DFT results

Compound	Space group	Case	Theory	Remark	Result
KLi6BiO6	R-3m, No. 166	hole carriers	HSE06 + SOC	-	600 K Seebeck coefficient when doped to 1e+18 carriers per cubic centimeter 791 μV/K; 600 K Seebeck coefficient when doped to 1e+19 carriers per cubic centimeter 592 μV/K; 600 K Seebeck coefficient when doped to 1e+20 carriers per cubic centimeter 394 μV/K; 600 K Seebeck coefficient when doped to 1e+21 carriers per cubic centimeter 199 μV/K
CaIrIn4	Pmma, No. 51	electrons in the conduction band	HSE06 + SOC	-	600 K Seebeck coefficient when doped to 1e+18 carriers per cubic centimeter 3 μV/K; 600 K Seebeck coefficient when doped to 1e+19 carriers per cubic centimeter 3 μV/K; 600 K Seebeck coefficient when doped to 1e+20 carriers per cubic centimeter 3 μV/K; 600 K Seebeck coefficient when doped to 1e+21 carriers per cubic centimeter 6 μV/K
elpasolite Cs2NaLaCl6	-	electrons in the conduction band	HSE06 + SOC	-	600 K Seebeck coefficient when doped to 1e+18 carriers per cubic centimeter -724 μV/K; 600 K Seebeck coefficient when doped to 1e+19 carriers per cubic centimeter -526 μV/K; 600 K Seebeck coefficient when doped to 1e+20 carriers per cubic centimeter -330 μV/K; 600 K Seebeck coefficient when doped to 1e+21 carriers per cubic centimeter -153 μV/K
Sr2SnO4	Cmce	holes	HSE06 + SOC	-	600 K Seebeck coefficient when doped to 1e+18 carriers per cubic centimeter 840 μV/K; 600 K Seebeck coefficient when doped to 1e+19 carriers per cubic centimeter 642 μV/K; 600 K Seebeck coefficient when doped to 1e+20 carriers per cubic centimeter 444 μV/K; 600 K Seebeck coefficient when doped to 1e+21 carriers per cubic centimeter 251 μV/K
ZnS	P3m1	holes	r2SCAN + SOC	-	600 K Seebeck coefficient when doped to 1e+18 carriers per cubic centimeter 674 μV/K; 600 K Seebeck coefficient when doped to 1e+19 carriers per cubic centimeter 476 μV/K; 600 K Seebeck coefficient when doped to 1e+20 carriers per cubic centimeter 283 μV/K; 600 K Seebeck coefficient when doped to 1e+21 carriers per cubic centimeter 115 μV/K
Sr2Pd3P3	Immm	electrons	r2SCAN + SOC	The undoped crystal's own electrons and holes change the coefficient by 10 μV/K or more up to 10²¹ per cm³ at 300 K, up to 10²¹ at 600 K and up to 10²¹ at 900 K, and the second set's often at heavier doping and lower temperature too. Those values hang on the overlap, and on giving electrons and holes the same relaxation time. r2SCAN can close a real gap	600 K Seebeck coefficient when doped to 1e+18 carriers per cubic centimeter -1 μV/K; 600 K Seebeck coefficient when doped to 1e+19 carriers per cubic centimeter -1 μV/K; 600 K Seebeck coefficient when doped to 1e+20 carriers per cubic centimeter -1 μV/K
CaRhIn4	Pmma, No. 51	electrons in the conduction band	HSE06 + SOC	-	600 K Seebeck coefficient when doped to 1e+18 carriers per cubic centimeter 2 μV/K; 600 K Seebeck coefficient when doped to 1e+19 carriers per cubic centimeter 2 μV/K; 600 K Seebeck coefficient when doped to 1e+20 carriers per cubic centimeter 2 μV/K
AgCu2SbSe4	I-42m, No. 121	hole carriers	HSE06 + SOC	-	600 K Seebeck coefficient when doped to 1e+18 carriers per cubic centimeter 12 μV/K; 600 K Seebeck coefficient when doped to 1e+19 carriers per cubic centimeter 372 μV/K; 600 K Seebeck coefficient when doped to 1e+20 carriers per cubic centimeter 216 μV/K; 600 K Seebeck coefficient when doped to 1e+21 carriers per cubic centimeter 97 μV/K
SnS2	Fd-3m, No. 227	hole carriers	HSE06 + SOC	-	600 K Seebeck coefficient when doped to 1e+18 carriers per cubic centimeter 813 μV/K; 600 K Seebeck coefficient when doped to 1e+19 carriers per cubic centimeter 615 μV/K; 600 K Seebeck coefficient when doped to 1e+20 carriers per cubic centimeter 417 μV/K; 600 K Seebeck coefficient when doped to 1e+21 carriers per cubic centimeter 221 μV/K
Sr3SbBO3	P63/mmc, No. 194	electrons in the conduction band	HSE06 + SOC	-	600 K Seebeck coefficient when doped to 1e+18 carriers per cubic centimeter -672 μV/K; 600 K Seebeck coefficient when doped to 1e+19 carriers per cubic centimeter -474 μV/K; 600 K Seebeck coefficient when doped to 1e+20 carriers per cubic centimeter -280 μV/K; 600 K Seebeck coefficient when doped to 1e+21 carriers per cubic centimeter -115 μV/K
SrY2Si3O10	P-1, No. 2	electrons in the conduction band	r2SCAN + SOC	-	600 K Seebeck coefficient when doped to 1e+21 carriers per cubic centimeter -8 μV/K
Zn3BeTe4	I-42m	electrons	HSE06 + SOC	-	600 K Seebeck coefficient when doped to 1e+18 carriers per cubic centimeter -622 μV/K; 600 K Seebeck coefficient when doped to 1e+19 carriers per cubic centimeter -426 μV/K; 600 K Seebeck coefficient when doped to 1e+20 carriers per cubic centimeter -246 μV/K; 600 K Seebeck coefficient when doped to 1e+21 carriers per cubic centimeter -109 μV/K
BaCaMgBi2	Cmc21, No. 36	electrons in the conduction band	HSE06 + SOC	-	600 K Seebeck coefficient when doped to 1e+18 carriers per cubic centimeter -26 μV/K
CsOH	Pnma	electrons	HSE06 + SOC	-	600 K Seebeck coefficient when doped to 1e+18 carriers per cubic centimeter -476 μV/K; 600 K Seebeck coefficient when doped to 1e+19 carriers per cubic centimeter -285 μV/K; 600 K Seebeck coefficient when doped to 1e+20 carriers per cubic centimeter -143 μV/K; 600 K Seebeck coefficient when doped to 1e+21 carriers per cubic centimeter -64 μV/K
Y6NiBr10	P-1	holes	r2SCAN + SOC	The undoped crystal's own electrons and holes change the coefficient by 10 μV/K or more up to 10¹⁹ per cm³ at 600 K and up to 10²⁰ at 900 K, and the second set's often at heavier doping and lower temperature too. Those values, of which some even have their sign reversed, hang on the gap, and on giving electrons and holes the same relaxation time. r2SCAN usually makes a gap too narrow. HSE06 gives these bands a gap of 0.86 eV	600 K Seebeck coefficient when doped to 1e+18 carriers per cubic centimeter 18 μV/K
Ba2BiSbS5	Cmc21, No. 36	hole carriers	r2SCAN + SOC	The undoped crystal's own electrons and holes change the coefficient by 10 μV/K or more up to 10²⁰ per cm³ at 300 K, up to 10²⁰ at 600 K and up to 10²⁰ at 900 K, and the second set's often at heavier doping and lower temperature too. Those values hang on the gap, and on giving electrons and holes the same relaxation time. r2SCAN can close a real gap. HSE06 gives these bands a gap of 0.22 eV	600 K Seebeck coefficient when doped to 1e+21 carriers per cubic centimeter 30 μV/K
alpha-AgSbS2	C2/c	electrons	r2SCAN + SOC	-	600 K Seebeck coefficient when doped to 1e+18 carriers per cubic centimeter -613 μV/K; 600 K Seebeck coefficient when doped to 1e+19 carriers per cubic centimeter -415 μV/K; 600 K Seebeck coefficient when doped to 1e+20 carriers per cubic centimeter -222 μV/K; 600 K Seebeck coefficient when doped to 1e+21 carriers per cubic centimeter -62 μV/K
AuSb2S2	P21/m, No. 11	electrons in the conduction band	HSE06 + SOC	-	600 K Seebeck coefficient when doped to 1e+18 carriers per cubic centimeter 4 μV/K; 600 K Seebeck coefficient when doped to 1e+19 carriers per cubic centimeter 4 μV/K; 600 K Seebeck coefficient when doped to 1e+20 carriers per cubic centimeter 4 μV/K
BaNb2O3(PO4)2	R-3c, No. 167	electrons in the conduction band	HSE06 + SOC	-	600 K Seebeck coefficient when doped to 1e+18 carriers per cubic centimeter -807 μV/K; 600 K Seebeck coefficient when doped to 1e+19 carriers per cubic centimeter -609 μV/K; 600 K Seebeck coefficient when doped to 1e+20 carriers per cubic centimeter -410 μV/K; 600 K Seebeck coefficient when doped to 1e+21 carriers per cubic centimeter -212 μV/K
TlInS2-III	-	hole carriers	r2SCAN + SOC	The undoped crystal's own electrons and holes change the coefficient by 10 μV/K or more up to 10¹⁸ per cm³ at 600 K and up to 10¹⁹ at 900 K, and the second set's often at heavier doping and lower temperature too. Those values hang on the gap, and on giving electrons and holes the same relaxation time. r2SCAN usually makes a gap too narrow. HSE06 gives these bands a gap of 0.82 eV	600 K Seebeck coefficient when doped to 1e+21 carriers per cubic centimeter 56 μV/K
hexagonal Sb2Te	P-3m1	holes	r2SCAN + SOC	The undoped crystal's own electrons and holes change the coefficient by 10 μV/K or more up to 10¹⁹ per cm³ at 300 K, up to 10²⁰ at 600 K and up to 10²⁰ at 900 K, and the second set's often at heavier doping and lower temperature too. Those values, of which some even have their sign reversed, hang on the gap, and on giving electrons and holes the same relaxation time. r2SCAN can close a real gap	600 K Seebeck coefficient when doped to 1e+18 carriers per cubic centimeter 8 μV/K; 600 K Seebeck coefficient when doped to 1e+19 carriers per cubic centimeter 29 μV/K; 600 K Seebeck coefficient when doped to 1e+21 carriers per cubic centimeter 41 μV/K
Na2(NH3)2B12H12	P-3m1, No. 164	hole carriers	HSE06 + SOC	The holes are so heavy that they may hop rather than move in bands, which the calculation assumes	600 K Seebeck coefficient when doped to 1e+18 carriers per cubic centimeter 868 μV/K; 600 K Seebeck coefficient when doped to 1e+19 carriers per cubic centimeter 670 μV/K; 600 K Seebeck coefficient when doped to 1e+20 carriers per cubic centimeter 472 μV/K; 600 K Seebeck coefficient when doped to 1e+21 carriers per cubic centimeter 274 μV/K
Ca2Pd3O8	R-3m	holes	HSE06 + SOC	The holes are so heavy that they may hop rather than move in bands, which the calculation assumes	600 K Seebeck coefficient when doped to 1e+18 carriers per cubic centimeter 854 μV/K; 600 K Seebeck coefficient when doped to 1e+19 carriers per cubic centimeter 656 μV/K; 600 K Seebeck coefficient when doped to 1e+20 carriers per cubic centimeter 458 μV/K; 600 K Seebeck coefficient when doped to 1e+21 carriers per cubic centimeter 259 μV/K
BiRe2O6	C2/c, No. 15	electrons in the conduction band	HSE06 + SOC	-	600 K Seebeck coefficient when doped to 1e+21 carriers per cubic centimeter -6 μV/K